First-principles data

LiSiBO4 (I-4) by r2SCAN → B_0 102 GPa